Calculated properties

We ran HSE06 (relaxed in HSE06) on chlorine incorporated in place of oxygen in an amorphous oxide of In, Ga and Zn in the atomic ratio 3:1:1 (avg. over sites) (remark: a learned potential made the glass; not checked against measurements; some sites trap no further electrons; some of its traps are shallow in r2SCAN, and may ionise in a larger cell) and found that its (+/-) charge transition level below the CBM is -1.09 eV. When an N vacancy near the SiO2/GaN interface, polar faces of GaN (0.7 Å into the GaN from interface 2, the N face, (000-1), of GaN against SiO2, total charge +2, reaction: H in the N vacancy → the vacancy + H on a nearby anion) is calculated with hybrid DFT (HSE06) (remark: one path at one site in one model; may include a change elsewhere in the stack; not checked against measurements), the forward reaction barrier is 1.47 eV, the back-reaction barrier, E_b,rev is 1.97 eV and the reaction energy, ΔE is -0.49 eV. We ran r2SCAN+rVV10 on GeH4 on a (2×1)-O overlayer at threefold hollows on W(110), θ_O = 1/2 ML (not dissociated, surface concentration 0.88E14 cm-2) (remark: at best metastable, as a reacted form is lower in r2SCAN+rVV10) and found that its deformation energy of the surface is 0.11 eV, its adsorbate preparation energy is 0.11 eV, its interaction energy between the distorted adsorbate and distorted surface is -0.64 eV, its dispersion component of the adsorption energy from the nonlocal correlation functional is -0.26 eV, its zero-point vibrational energy difference upon adsorption is 0.02 eV and its highest harmonic vibrational frequency of the adsorbate is 2193 1/cm. We ran DFT (LDA) on (Ga, V) co-doped rutile TiO2 with 1 Ga and 1 V on Ti sites in 16 formula units (most stable configuration found, fully relaxed cell, monoclinic Cm, parent rutile axes with a ≤ b, monodomain, constant strain, T = 0 K) (remark: the same calculation in r2SCAN+rVV10 missed its lab check; the cell is polar, so this may be a frozen ferroelectric's response; undoped rutile TiO2 comes out much too soft) and found that its smallest eigenvalue of the static dielectric tensor is 115, its median eigenvalue of the static permittivity tensor ε_s is 166 and its largest eigenvalue of the static dielectric tensor is 178. When Rh(EtCp)(CO)2 adsorbed on Rh(111) precovered with 5.7 NH per nm² (surface cell area 1.57 nm²) is calculated with RPBE//rev-vdW-DF2 (remark: the same calculation in rev-vdW-DF2 missed its lab check on clean surfaces), the E_ad (negative = bound) is -0.15 eV. When an O atom (bonded to 3 Zn; 3.15 Å from the defect) at interstitial H (charge -1; as H on metal; nearest metals Zn at 1.7 Å, Zn at 1.7 Å, Zn at 2.6 Å, Ga at 2.7 Å and Zn at 2.7 Å) in non-crystalline Ga-Zn oxide of metal composition Ga:Zn = 1:2 is calculated with DFT (r2SCAN) (remark: such values missed their lab check; a learned potential made the glass; usually not the lowest form at this charge), the ¹⁷O QCC (C_Q) is 4.86 MHz and the electric field gradient asymmetry parameter is 0.30. When an ordered monolayer of the amine C6H7N (R-NH2 → RNH2*, R = phenyl) on bare rutile GeO2(110) (2.8 molecules per nm², 1 per cell) is calculated with rev-vdW-DF2 (remark: this kind of calculation missed its lab check; sensitive to the slab's thickness; such tilts were far too large), the tilt angle of the tails relative to the surface normal is 55 °. We ran HISS on a V_O–H complex near the Al2O3/GaN(0001) interface (a-Al2O3/GaN(0001) Ga-face, interface 1, 1.1 Å into the a-Al2O3) (remark: one site in one model; includes a wider rearrangement of the stack; a lower structure may be missing; not checked against measurements) and found that its hydrogen binding energy referenced to the isolated atom (Fermi energy at the center of the GaN bandgap, positive if favorable) is 2.68 eV. When the gas-phase dissociation P(SiMe3)Cl2 → PCl2 + SiMe3 is calculated with PBE0-D3(BJ)//ωB97X-D3(BJ) (remark: not checked against measurements), the bond dissociation energy D_0 is 2.81 eV. We ran r2SCAN+rVV10 on initially bare tetragonal SrTiO3(001), SrO-ended, after replacing 14.9 O per nm² by S (1.21 nm² surface cell) (remark: a rebuilt layer, which a real surface needn't reach; from a provisional projection; the slab may be too thin) and found that its pre-modification ⟨ICOHP(Ti–O)⟩ over unbroken backbonds of outward-displaced surface Ti coordinated by 5 added S is -4.52 eV and its mean ICOHP of unbroken Ti–O backbonds after surface modification (lifted surface Ti bound to 5 added S) is -5.77 eV. We ran binary-encounter-Bethe (BEB) theory on G0W0 levels//ωB97X-D3(BJ) on gaseous RuF2(OH) (name: difluoro(hydroxo)ruthenium) (remark: not checked against measurements) and found that its maximum total electron ionization cross section σ_max is 9.79 Å² and its electron energy at the ionization cross section maximum is 99 eV. We ran ωB97M-V/SMD//B3LYP-D4 on HF/HCl-induced Si–N scission in Si(CH3)2(NH2)-NHSiH3 (a cluster mimicking SiCN) in aqueous medium (associative reaction path, 1 M etchant as a preformed complex, 3 added explicit waters) (remark: this method missed its lab check; the change with temperature is unreliable; ωB97M-V's Si-N barriers are far below those from measured etch rates) and found that its activation free energy at 80 °C (largest rise from the reactants or any earlier minimum) is 35.7 kJ mol⁻¹ and its log10 of the Eyring rate constant per bond (s⁻¹) at 80 °C and 1 M preassociated etchant is 7.6. We ran ωB97M-V without VV10//ωB97X-D3(BJ) on gaseous Nb(tBu)Cl4 (name: (tert-butyl)tetrachloroniobium) (remark: not checked against measurements) and found that its isotropic static electronic polarizability is 23.1 Å3. When an O atom (bonded to 2 Ga and 1 Zn at 1.84 to 1.97 Å) (the lower in coupling of 2 such) in amorphous Ga-Zn oxide (Ga:Zn = 2:1) (defect-free, quenched sample 6) is calculated with r2SCAN with semicore states (remark: such values missed their lab check; a learned potential made the glass), the ¹⁷O QCC (C_Q) is 5.12 MHz. We ran hybrid DFT (HSE06) on a defect pair of a P-on-Si substitution and an Y-on-Hf substitution (P_Si–Y_Hf) in hafnon (hafnium silicate) (charge -1, spin 1/2, about C1 symmetry, nucleus: O with 1 P at 1.58 Å, 1 Hf at 2.24 Å and 1 Y at 2.32 Å, 1.58 Å from the atom with the most spin) (remark: this charge is never the stable one) and found that its ¹⁷O principal hyperfine coupling constant (smallest in magnitude) is -4.81 MHz, its principal component of A(¹⁷O) with the second-largest magnitude is -5.08 MHz, its ¹⁷O principal hyperfine coupling constant (largest in magnitude) is -14.8 MHz and its core spin-polarisation contribution to A_iso(¹⁷O) is 1.98 MHz. We ran binary-encounter-Bethe (BEB) theory on G0W0 levels//ωB97X-D3(BJ) on gaseous AlCl(NMe2) (name: chloro(dimethylamido)aluminium) (remark: not checked against measurements) and found that its rate coefficient for ionization by electron impact (Maxwell–Boltzmann distribution, k_BT_e = 2 eV) is 5.9e-16 m³/s, its rate coefficient for ionization by electron impact (Maxwell–Boltzmann distribution, k_BT_e = 3 eV) is 4.1e-15 m³/s, its rate coefficient for ionization by electron impact (Maxwell–Boltzmann distribution, k_BT_e = 5 eV) is 2.4e-14 m³/s and its rate coefficient for ionization by electron impact (Maxwell–Boltzmann distribution, k_BT_e = 10 eV) is 1.1e-13 m³/s.